First-principles data

## Sr2PdO3 (Immm, no. 71), (100) surface, 7.2 Å film
PBE results
E_vac − E_F: 2.46 eV

## TiHfCN (P4/mmm), (110) surface, 6.8 Å film
PBE results
E_vac − E_F: 3.09 eV

## BiSbTe3 (Immm), (100) surface, 6.8 Å film
PBE results
E_vac − E_F: 4.51 eV

## Bi3SbS6, Pb substituting for Bi (site 2 of 3) in a sheet, 1 in 6
PBEsol results
remark: doubtful
E_vac − E_F: 6.03 eV

## BaAl4, film with its surfaces parallel to the (100) planes, about 9 Å thick, with Pb for the outermost Al
r2SCAN+D3(BJ) results
E_vac − E_F: 3.46 eV

## HfCoNiSi2 (I-4m2, no. 119), (100) surface, 7.5 Å film
LDA results
E_vac − E_F: 4.70 eV

## TiSb2 (I4/mcm), (101) surface, 8.7 Å film
PBEsol results
E_vac − E_F: 4.17 eV

## Sn3SeTe2 (P-3m1, no. 164), (10-10) surface, 3.8 Å film
PBE results
E_vac − E_F: 4.06 eV

## IrAsI (P3m1), sheet, 1 layer
PBE results
remark: doubtful
E_vac − E_F: 4.45 eV

## α-WSi2, (001) surface, 3.9 Å film
PBE results
E_vac − E_F: 4.51 eV
lab value: WSi2 (I4/mmm): work function = 4.7 eV (300 K)

## GeSb2Se4, neutral selenium vacancy defect (site 3 of 4) in a sheet, 28-atom cell
vdW-DF-C09 results
remark: doubtful
E_vac − E_F: 4.87 eV

## CoNiGeSi (Pmm2, no. 25), (110) surface, 8.9 Å film
PBEsol results
E_vac − E_F: 4.86 eV